DFT results

Formula; Space group; System; Theory; Remark; Result
K2V2Br5Cl; Amm2; on the lattice of Rb2V2Br5Cl; r2SCAN meta-GGA; -; magnetic moment 0.6 μB/atom
Mn2OSe; I-42d; -; PET-OMat-S (machine-learned potential); not the ground state; "shear modulus (Hill average) 14.92 GPa; Young's modulus (Hill average) 41.82 GPa; elastic constant C11 87.09 GPa; elastic constant C12 65.91 GPa; elastic constant C13 67.41 GPa; elastic constant C33 70.43 GPa"
nickel germanide; No. 198; cell parameters taken from NiSi; HSE06 hybrid DFT; -; density of states within about 0.2 eV of the Fermi level 0.219 states/eV per atom
Ti3CuB4; Pmmm; -; DFT (PBEsol); -; volume 10 Å³/atom